Simulation summary

LiCo2O4 (space group P2/m) by r²SCAN+U → calculated least direct gap 1.43 eV
LiNiAlO3 (space group P3112) by r²SCAN+U → net magnetic moment 0.0 μB per atom